Computed values

Formula & Space group & Functional & Formation energy [eV/atom] & observed \\
\hline
Cs1 F6 Fe1 Ni1 & Imma & r²SCAN+U & -2.69 & - \\
Ac1 Ag1 Br6 Rb2 & P2_1/c & r²SCAN+rVV10 & -1.80 & - \\
I3 K1 Li2 & P-4m2 & r²SCAN+rVV10 & -1.46 & - \\
Mg4RhZn3 & P4/mmm & r2SCAN meta-GGA & -0.22 & - \\
Cl6 K1 Mn2 Na1 & C2/c & r²SCAN+U+rVV10 & -1.78 & - \\
As2 K2 Mg1 Yb1 & P-4m2 & r²SCAN+rVV10 & -0.94 & - \\
Al1 Tc2 Zr3 & P4/mmm & r2SCAN meta-GGA & -0.50 & - \\
Ca1 Ge2 O10 Sr1 Ti2 & P2_1 & r2SCAN meta-GGA & -2.86 & - \\
Ac2 B10 Ca1 O19 & C2 & r2SCAN meta-GGA & -2.94 & - \\
Ag2 Bi1 Ca8 & C2/m & r2SCAN meta-GGA & -0.28 & - \\
SrNiIn6 & P4/mmm & r2SCAN meta-GGA & -0.30 & - \\
Cr2 K1 O8 Tl3 & P-3m1 & r2SCAN meta-GGA & -1.69 & - \\
Ce2 N6 Sr3 Zr1 & C2/m & r2SCAN meta-GGA & -1.45 & - \\
Br6 Ho1 Na3 & R3 & r²SCAN+rVV10 & -1.93 & - \\
Rb2Tb2PuS6 & C2/m & r²SCAN+rVV10 & -2.06 & - \\
Ba1 Ca1 Ge4 & Immm & r2SCAN meta-GGA & -0.47 & - \\
La2 Ni4 Si3 Zn1 & P-4m2 & r2SCAN meta-GGA & -0.68 & - \\
Pt3 S2 Sb2 & I2_13 & r2SCAN meta-GGA & -0.38 & - \\
As2 Co2 Y1 & I4/mmm & r2SCAN meta-GGA & -0.71 & - \\
Fe3Pt4Cu & P4/mmm & r2SCAN meta-GGA & -0.31 & - \\
Au1 Rh5 Se8 & F-43m & r2SCAN meta-GGA & -0.42 & - \\
Ge2 Mg3 Pd1 Y3 & P-62m & r2SCAN meta-GGA & -0.81 & - \\
BaAg2GeSeS3 & Cm & r²SCAN+rVV10 & -0.91 & - \\
anti-B-sesquioxide-type Mg3N2 & C2/m & r2SCAN meta-GGA & -0.83 & Mg3N2 (Ia-3): formation enthalpy -461.2 kJ/mol (298 K) \\
As4 Hf1 Ni2 Pd2 Ti1 Zr1 & Pm & r2SCAN meta-GGA & -0.82 & - \\
Ba3 Nb2 O9 Zn1 & P-3m1 & r2SCAN meta-GGA & -3.02 & - \\
Ca1 Cl8 Na2 Pb1 & P2/m & r²SCAN+rVV10 & -1.75 & - \\
Cs3VO3Se & P21/m & r²SCAN+rVV10 & -2.20 & - \\
Cl8 K1 Li1 Sb2 & P-1 & r²SCAN+rVV10 & -1.43 & - \\
Al3 Ca2 Ga1 Zn4 & P-4m2 & r2SCAN meta-GGA & -0.30 & - \\
ErPdSn & P-62m & r2SCAN meta-GGA & -0.99 & - \\
Ge1 Li2 Mg3 Si1 & R3m & r2SCAN meta-GGA & -0.30 & - \\